DFT results

- ScMgNi (space group No. 107): r2SCAN interband imaginary permittivity ε″ at 3 eV 11, interband imaginary permittivity ε″ at 5 eV 6.3
- Sc4Mg3Ru (space group No. 123): r2SCAN interband imaginary permittivity ε″ at 0.5 eV 68, interband imaginary permittivity ε″ at 0.75 eV 50, interband imaginary permittivity ε″ at 1 eV 30, interband imaginary permittivity ε″ at 1.25 eV 23, interband imaginary permittivity ε″ at 1.5 eV 20, interband imaginary permittivity ε″ at 2 eV 15
- La12Ni6Te (space group No. 204): r2SCAN interband imaginary permittivity ε″ at 0.5 eV 82, interband imaginary permittivity ε″ at 0.75 eV 57, interband imaginary permittivity ε″ at 1 eV 41, interband imaginary permittivity ε″ at 1.25 eV 29, interband imaginary permittivity ε″ at 1.5 eV 24, interband imaginary permittivity ε″ at 2 eV 17
- Sr2PtAs2 (space group No. 12): r2SCAN+rVV10 interband imaginary permittivity ε″ at 3 eV 8.7, interband imaginary permittivity ε″ at 5 eV 6.3
- AuZn2 (space group No. 63): r2SCAN interband imaginary permittivity ε″ at 0.5 eV 50, interband imaginary permittivity ε″ at 0.75 eV 32, interband imaginary permittivity ε″ at 1 eV 29, interband imaginary permittivity ε″ at 1.25 eV 29, interband imaginary permittivity ε″ at 1.5 eV 25, interband imaginary permittivity ε″ at 2 eV 19
- IrPtB (space group Fdd2): r2SCAN interband imaginary permittivity ε″ at 0.5 eV 88, interband imaginary permittivity ε″ at 0.75 eV 78, interband imaginary permittivity ε″ at 1 eV 46, interband imaginary permittivity ε″ at 1.25 eV 31, interband imaginary permittivity ε″ at 1.5 eV 23, interband imaginary permittivity ε″ at 2 eV 17
- HfNbNiGe2 (space group C2/m): r2SCAN interband imaginary permittivity ε″ at 0.5 eV 47, interband imaginary permittivity ε″ at 0.75 eV 31, interband imaginary permittivity ε″ at 1 eV 28, interband imaginary permittivity ε″ at 1.25 eV 27, interband imaginary permittivity ε″ at 1.5 eV 24, interband imaginary permittivity ε″ at 2 eV 21
- NbFe2B4 (space group No. 71): r2SCAN interband imaginary permittivity ε″ at 0.5 eV 57, interband imaginary permittivity ε″ at 0.75 eV 46, interband imaginary permittivity ε″ at 1 eV 34, interband imaginary permittivity ε″ at 1.25 eV 27, interband imaginary permittivity ε″ at 1.5 eV 25, interband imaginary permittivity ε″ at 2 eV 23
- MgAl2Si2 (space group No. 164): r2SCAN interband imaginary permittivity ε″ at 0.5 eV 1.1, interband imaginary permittivity ε″ at 0.75 eV 0.41, interband imaginary permittivity ε″ at 1 eV 0.34, interband imaginary permittivity ε″ at 1.25 eV 0.60, interband imaginary permittivity ε″ at 1.5 eV 1.8, interband imaginary permittivity ε″ at 2 eV 8.2
- Ca2PtCu3Al4 (space group No. 115): r2SCAN interband imaginary permittivity ε″ at 0.5 eV 113, interband imaginary permittivity ε″ at 0.75 eV 70, interband imaginary permittivity ε″ at 1 eV 34, interband imaginary permittivity ε″ at 1.25 eV 23, interband imaginary permittivity ε″ at 1.5 eV 14, interband imaginary permittivity ε″ at 2 eV 12
- LaCo2Si4 (space group No. 62): r2SCAN interband imaginary permittivity ε″ at 3 eV 18, interband imaginary permittivity ε″ at 5 eV 13
- CaCuGa (space group Imm2): r2SCAN interband imaginary permittivity ε″ at 3 eV 8.7, interband imaginary permittivity ε″ at 5 eV 4.8